When a near-interfacial dangling bond on a C atom that replaces a top-layer Si and bonds to three other C atoms in SiO₂-covered polar-face 4H-SiC (model 4) (0.9 Å into the 4H-SiC from interface 1, the Si face, (0001), of 4H-SiC against SiO2, total charge 0, reaction: C-H + NH3 → C-NH2 + H2) is calculated with HISS + transition-state theory with a kT/h prefactor (remark: one path at one site in one model; the bonds that change differ from those named; not checked against measurements), the log10 of the zero-point-corrected forward rate per second (at 125 °C) is -34.0, the log10 of the zero-point-corrected forward rate per second (at 400 °C) is -14.6, the log10 of the zero-point-corrected reverse rate per second (at 125 °C) is -26.6 and the log10 of the zero-point-corrected reverse rate per second (at 400 °C) is -10.2.